With DFT (r2SCAN), we obtain for RbOCN (#36) a ΔHf of -1.06 eV/atom. With DFT (r2SCAN), we obtain for Mg3CuAl3Si2 (P-6) a ρ_calc of 2.96 g/cm3, an energy relative to competing phases of 118 meV atom⁻¹, a cohesive energy Ec of 3.29 eV/atom and an electronic density of states at the Fermi level N(EF) of 0.25 per eV per atom. With DFT (PBEsol), we obtain for NaLa₃I₄ (#164) a magnetization M of 0.00 μB per atom. With a learned potential, Reuss's bound at 300 K, on a structure that the potential relaxed and DFT didn't, we obtain for skutterudite BaRu₄Sb₁₂ a Reuss bulk modulus at room temperature from a machine-learning interatomic potential of 100.9 GPa. Calculations on BeAl2S4 (I-42m) with DFT (r2SCAN) yield a highest Γ-point phonon frequency without LO–TO splitting of 530 cm-1, a wavenumber of the most intense Raman band in the 120–400 cm⁻¹ region of 233 cm-1, an absolute Raman efficiency of the dominant line in the 120–400 cm⁻¹ window of 333.2 10⁻⁹ per cm and steradian, a total Raman scattering efficiency in the 120–400 cm⁻¹ range (excluding LO modes) of 699.1 10⁻⁹ per cm and steradian and a fraction of the full spectrum's integrated Raman intensity due to the strongest line from 120 to 400 cm⁻¹ of 45 %. Calculations on PbO (P4/nmm) with r²SCAN+rVV10 (remark: without LO-TO splitting) yield a highest-frequency Γ mode without LO–TO splitting of 421 cm-1. With a learned potential, quasi-harmonic to first order, on a structure that the potential relaxed and DFT didn't, we obtain for Sr₂MgNi₃N₃ (#38) a MLIP-predicted CLTE at room temperature, averaged over the three axes of 8.3 ppm/°C, a mean αL (ML potential, 300–1000 K) of 9.5 ppm/°C, a MLIP-predicted mode-averaged Gruneisen parameter at room temperature of 1.00, an αV KT (300 K, ML potential) of 2.10 MPa/K, a linear thermal expansion coefficient along the a axis at room temperature from a machine-learning potential of 1.0 ppm/°C and a linear thermal expansivity parallel to b at room temperature (machine-learned force field) of 13.0 ppm/°C. With derived from a calculation of effective masses (r²SCAN on HSE06+D3's structure, without spin-orbit coupling), we obtain for α-TiNBr (#59) an average intralayer effective mass of electrons at the r²SCAN level of 0.28 mₑ. Calculations on KNaGa₂H₈ (#166) with the Bethe-Salpeter equation (on r²SCAN's bands) yield a total oscillator strength of the lowest bright exciton of 11.82 per nm³, an exciton singlet–triplet splitting of 473.9 meV, a polarization-maximized oscillator strength of the lowest bright excitonic transition of 17.7 per nm³, a Bethe-Salpeter binding energy Eb of the first singlet exciton of 0.896 eV, a first bright exciton energy above S1 of 153 meV and an energy difference ΔE between the first non-dark singlet state and the lowest singlet state of 153 meV. Calculations on gamma-ZrH with DFT (r2SCAN) yield a minimum optical vibrational frequency of 150 cm-1, a highest Γ-point phonon frequency without LO–TO splitting of 1316 cm-1 and a vibrational frequency of H with all other atoms fixed of 1230 cm-1. Calculations on Y₅Ac₄Rh₃Au₃ (#146) with DFT (r2SCAN) yield a ρ_calc of 8.88 g/cm3, an energy relative to competing phases of 69 meV atom⁻¹, a cohesive energy Ec of 4.78 eV/atom and an electronic density of states at the Fermi level N(EF) of 0.95 per eV per atom. Calculations on Li₄Pd₂As (#166) with DFT (r2SCAN) yield a volume of 13.7 Å^3/atom. With DFT (PBEsol), we obtain for KCa₄(BO₃)₃ (#40) a ΔHf of -2.86 eV/atom. With r²SCAN, with polar phonons by Feynman's polaron, we obtain for NaYCr2O8 (I-4m2) an effective mass of the large electron polaron of 2.328 mₑ. Calculations on Hg3(BO3)Cl (R3m) with r²SCAN+rVV10 yield a magnetization M of 0.00 μB per atom. Calculations on PbHg₂Br₃Cl₃ (#146) with DFT (r2SCAN) yield an ε∞ (r2SCAN) of 4.88. Calculations on PdBrF (P2/c) with optB86b-vdW yield a volume of 20.6 Å^3/atom. With isotropic Eliashberg theory in PBEsol, we obtain for LuZrPd2 (Fm-3m) an isotropic Migdal–Eliashberg critical temperature of 3.3 K. With DFT (r2SCAN), we obtain for SrLaGaO₄ (#107) a ρ_calc of 6.42 g/cm3, an energy relative to competing phases of -5 meV atom⁻¹ and a cohesive energy Ec of 5.84 eV/atom. In experiments on SrLaGaO4 (K2NiF4 type, I4/mmm), the density is 6.388 g/cm³. With r²SCAN+rVV10, we obtain for KNa₂BP₂ (#14) a ΔHf of -0.50 eV/atom. With hybrid DFT (HSE06), we obtain for half-Heusler FeZrTe a calculated minimum direct band gap of 2.54 eV. Calculations on RaMnGaN4 (I-4) with hybrid DFT (HSE06) yield a calculated band gap of 1.38 eV. With r²SCAN, of the electrons alone, we obtain for SrMg₂As₂ (#164) an optical refractive index of 2.728 and a linear birefringence of 0.026. With DFT (r2SCAN), we obtain for LiCu₅Al₃ (#189) a ρ_calc of 5.96 g/cm3, a cohesive energy Ec of 3.70 eV/atom and an electronic density of states at the Fermi level N(EF) of 0.202 per eV per atom.